Computed values

PBEsol predicts that the (010) surface of eta-AuSn4 in Ccce (11.8 Å film) (remark: doubtful) has a density of states within about 0.2 eV of the Fermi level of 0.516 states/eV per atom. TM gives an orthorhombic perovskite NbSrO3(001) slab (11.3 Å film) a density of states within about 0.2 eV of the Fermi level of 0.422 states/eV per atom. WC predicts that a B1 PuSb(001) slab (6.2 Å film) has a density of states within about 0.2 eV of the Fermi level of 4.908 states/eV per atom, a spin polarisation near the Fermi level of 96.26 % and a largest spin moment on one atom of 4.965 μB. PBEsol gives AuSc in Pm-3m, No. 221 a density of states within about 0.2 eV of the Fermi level of 0.766 states/eV per atom and a mean Fermi velocity of 5.172 10⁵ m/s. r2SCAN predicts that a SnIrRuMg(110) slab in F-43m, No. 216 (6.7 Å film) has a density of states within about 0.2 eV of the Fermi level of 0.635 states/eV per atom. r2SCAN gives AgSnBi in R-3m a density of states within about 0.2 eV of the Fermi level of 0.268 states/eV per atom. rMS-RPBEl predicts that ScSe in P-6m2, No. 187 has a density of states within about 0.2 eV of the Fermi level of 1.328 states/eV per atom and a mean Fermi velocity of 2.416 10⁵ m/s. PBEsol predicts that an In3PAs2(10-10) slab in P-3m1, No. 164 (6.8 Å film) (remark: doubtful) has a density of states within about 0.2 eV of the Fermi level of 0.323 states/eV per atom. WC predicts that the (101) surface of TiNbGe in P4/nmm (9.7 Å film) has a density of states within about 0.2 eV of the Fermi level of 0.979 states/eV per atom. HISS predicts that the (11-20) surface of BaSrPd2P2 in P-3m1 (4.1 Å film) has a density of states within about 0.2 eV of the Fermi level of 0.329 states/eV per atom. optB88-vdW gives an InCuAg2Se4(100) slab in I-42m, No. 121 (14.2 Å film) a density of states within about 0.2 eV of the Fermi level of 0.490 states/eV per atom. HSE06 gives Co2Ge3 in C2/c, No. 15 a density of states within about 0.2 eV of the Fermi level of 0.225 states/eV per atom. PBEsol gives a Rh2SmB2C(100) slab in I4/mmm, No. 139 (3.8 Å film) a density of states within about 0.2 eV of the Fermi level of 1.880 states/eV per atom, a spin polarisation near the Fermi level of 75.71 % and a largest spin moment on one atom of 5.354 μB. optB88-vdW predicts that an Ag5Zr(110) slab in C2/m, No. 12 (11.0 Å film) has a density of states within about 0.2 eV of the Fermi level of 0.519 states/eV per atom. r2SCAN gives a L21 InPd2Ti(110) slab (11.2 Å film) a density of states within about 0.2 eV of the Fermi level of 0.772 states/eV per atom. r2SCAN predicts that the (100) surface of Ni3Cu2Al5 in Cmmm (8.1 Å film) has a density of states within about 0.2 eV of the Fermi level of 0.457 states/eV per atom. HSE06 predicts that a (100) film of CaZn2GaAl (about 10 Å thick ({100} on the underlying tetragonal axes)) has a density of states within about 0.2 eV of the Fermi level of 0.330 states/eV per atom. HSE06 predicts that a MoV(010) slab in Pmmn, No. 59 (13.0 Å film) has a density of states within about 0.2 eV of the Fermi level of 0.706 states/eV per atom. rev-vdW-DF2 gives a two-dimensional crystal of WNbTe4 in Cm, No. 8 (2 layers) a density of states within about 0.2 eV of the Fermi level of 0.592 states/eV per atom. HSE06 gives an AlCo3(110) slab in Fm-3m, No. 225 (5.9 Å film) (remark: doubtful: the cells may be in different spin or electronic states, so their differences needn't come from the stated change) a density of states within about 0.2 eV of the Fermi level of 0.269 states/eV per atom, a spin polarisation near the Fermi level of 19.03 % and a largest spin moment on one atom of 2.227 μB. r2SCAN+SOC predicts that TaNbMo2 in Cmm2 has a density of states within about 0.2 eV of the Fermi level of 0.681 states/eV per atom and a mean Fermi velocity of 5.841 10⁵ m/s. r2SCAN predicts that CaRuO3 in R-3c has a density of states within about 0.2 eV of the Fermi level of 0.296 states/eV per atom and a spin polarisation near the Fermi level of -99.93 %. HSE12s predicts that a Sn2NiPd(11-20) slab in P-3m1, No. 164 (8.0 Å film) has a density of states within about 0.2 eV of the Fermi level of 0.504 states/eV per atom. PBEsol gives a Cu3AuPd(001) slab in C2/c, No. 15 (6.5 Å film) a density of states within about 0.2 eV of the Fermi level of 0.316 states/eV per atom. r2SCAN predicts that a NiIr2(001) slab in Pnma, No. 62 (3.9 Å film) has a density of states within about 0.2 eV of the Fermi level of 0.855 states/eV per atom, a spin polarisation near the Fermi level of 2.01 % and a largest spin moment on one atom of 0.992 μB. PBEsol gives a Ta2CN(110) slab in Cmc2_1, No. 36 (4.1 Å film) a density of states within about 0.2 eV of the Fermi level of 0.725 states/eV per atom. PBEsol predicts that a thin (110)-oriented layer of AlAu2 (about 8 Å thick, with In for the outermost Al) has a density of states within about 0.2 eV of the Fermi level of 0.341 states/eV per atom. MS0 predicts that Sc2PBi in R3m, No. 160 has a density of states within about 0.2 eV of the Fermi level of 0.721 states/eV per atom and a mean Fermi velocity of 3.463 10⁵ m/s. HSE06 predicts that NiIrY2 in Amm2, No. 38 has a density of states within about 0.2 eV of the Fermi level of 0.500 states/eV per atom and a mean Fermi velocity of 4.659 10⁵ m/s. PBEsol predicts that the (100) surface of TiNb2Si2 in P4/mbm (10.0 Å film) has a density of states within about 0.2 eV of the Fermi level of 0.816 states/eV per atom. r2SCAN predicts that SnPd2Tb in Fm-3m, No. 225 has a density of states within about 0.2 eV of the Fermi level of 0.533 states/eV per atom, a mean Fermi velocity of 4.694 10⁵ m/s, a spin polarisation near the Fermi level of -6.34 % and a largest spin moment on one atom of 5.865 μB. r2SCAN+SOC gives VGeSb in P4/nmm, No. 129 a density of states within about 0.2 eV of the Fermi level of 0.271 states/eV per atom.